With PBEsol, we obtain for As1 Fe4 Nb2 P3 Zr2 (space group #6) a formation energy from the elements of -1.01 eV/atom.

Calculations on Li2 Si1 Zn1(110) (space group #216) (4.2 Å film) with r²SCAN (remark: doubtful: it includes the strain energy of another functional's geometry) yield a surface energy of 0.69 J/m2.

Calculations on chromium diboride(11-20) (space group #166) (4.3 Å film) with PBEsol+DMFT yield a largest local d moment surviving at long times in the paramagnet of 0.540 Bohr magnetons, a largest equal-time local magnetic moment of any d shell of 2.013 Bohr magnetons and a mass enhancement m*/m of 1.448.

With HSE06, we obtain for a neutral La-on-Pt antisite (site 4 of 4) in CaLa3Pt8 (space group R3m) (48-atom cell) a density of states N(E) averaged over approximately EF ± 0.4 eV of 0.383 states/eV per atom.

With PET-MAD-S 1.6 (machine-learned potential), we obtain for half-Heusler HfRhAs (remark: without LO-TO splitting) a top zone-centre optical mode of 217 1/cm.

Calculations on HfTi2VO8 (space group Cm) with EV93 yield a largest local spin magnetic moment μ_spin of 0.976 Bohr magnetons.

With PBEsol, we obtain for Ge2 Mn1 Pd1 Sr1(100) (space group #119) (8.5 Å film) a surface energy of 1.23 J/m2.

Calculations on Cu1 In3(010) (space group #11) (7.9 Å film) with PBEsol (remark: doubtful) yield a density of states N(E) averaged over approximately EF ± 0.2 eV of 0.456 states/eV per atom.

With HSEsol, we obtain for F1 Pr1 S1(100) (space group #129) (5.8 Å film) (remark: doubtful) a valence band maximum below the vacuum level of 5.81 eV.

Calculations on S1 Se3 W2 (space group #44) with r2SCAN+D3(BJ) yield a length of lattice vector a of 3.264 Å, a b-axis length of 25.94 Å and a c of 5.647 Å.

With rVV10, we obtain for CoC4N2H4Cl2 (space group #65) a largest local spin magnetic moment μ_spin of 0.880 Bohr magnetons.

With r2SCAN+SOC, we obtain for H(i) (q = 0) in Ga2 La2 Zn1 (space group #12) (30-atom cell) a density of states N(E) averaged over approximately EF ± 0.4 eV of 0.538 states/eV per atom.

With r²SCAN, we obtain for Sr(K) in a sheet of Br4 K1 O1 Os1 (1 in 4) (remark: doubtful: the cells may be in different spin or electronic states, so their differences needn't come from the stated change) a total magnetic moment per cell of 1.621 Bohr magnetons.

Calculations on Al2 Ru1 (space group #139) with r²SCAN yield a length of lattice vector a of 3.123 Å, a c of 8.433 Å, a density ρ of 6.262 g/cm3, a mean nearest-neighbour distance of 2.584 Å and a shortest nearest-neighbor distance of 2.584 Å. In the lab, Al2 Ru1 (Fddd) shows a density of 6.206 g/cm³ (X-ray).

Calculations on V(Al) (q = 0) (site 1 of 5) in Al5 As2 P1 Sb2 (space group #160) (40-atom cell) with r²SCAN yield a calculated widest gap in the density of states around EF of 0.712 eV and a calculated gap between the highest occupied and lowest unoccupied levels of 0.000 eV.

Calculations on Cu1 Pt1 Zn3 (space group #15) with PET-OMat-S (machine-learned potential) yield a volume of 14.0 A^3/atom.